Computed values

## (010) AuAl surface (space group P2₁/m), 7.0 Å slab
GGA-PBEsol results
DOS within ~0.4 eV of E_F: 0.330 states/eV per atom

## TiTaO₄ (space group Cmmm)
MS2 results
remark: doubtful
DOS within ~0.4 eV of E_F: 0.420 states/eV per atom
spin polarization ratio near the Fermi energy: 53.60 %

## Ta₃WC₂ (space group P3m1), neutral carbon vacancy (next to 6 Ta), periodic cell with 24 atoms
GGA-PBE results
DOS within ~0.4 eV of E_F: 0.460 states/eV per atom

## Hf₂SSe₂Te (space group P3m1), antimony atom occupying a tellurium lattice site, sublattice concentration 1/4
PBE+D3(BJ) results
DOS within ~0.4 eV of E_F: 0.482 states/eV per atom

## δ-molybdenum mononitride (space group P6₃mc), neutral nitrogen vacancy (site 1 of 2), periodic cell with 32 atoms
GGA-PBEsol results
DOS within ~0.4 eV of E_F: 0.412 states/eV per atom

## NbSSe (space group P-3m1), phosphorus atom occupying a selenium lattice site, sublattice concentration 1/8
GGA-PBE results
DOS within ~0.4 eV of E_F: 0.682 states/eV per atom

## VSe₂ (vanadium diselenide), 2D slab
GGA-PBEsol results
DOS within ~0.4 eV of E_F: 0.610 states/eV per atom
spin polarization ratio near the Fermi energy: 2.81 %
largest on-site spin moment: 0.617 μ_B

## PdPt2Au2Ag (space group Amm2)
TPSS results
DOS within ~0.4 eV of E_F: 0.555 states/eV per atom

## Si₂CGe (space group P3m1)
r²SCAN results
DOS within ~0.4 eV of E_F: 0.122 states/eV per atom

## Ti4NbReIr2 (space group R-3m), neutral Ti vacancy (14-fold site), 32-atom cell
DFT-LDA results
DOS within ~0.4 eV of E_F: 0.600 states/eV per atom

## TiMoSe₄ (space group P-6m2), aluminum atom occupying a molybdenum lattice site, sublattice concentration 1/4
optB88-vdW results
DOS within ~0.4 eV of E_F: 0.590 states/eV per atom

## Au₅CuSn₆ (space group P-3m1), neutral tin vacancy (site 3 of 3), periodic cell with 36 atoms
GGA-PBEsol results
DOS within ~0.4 eV of E_F: 0.360 states/eV per atom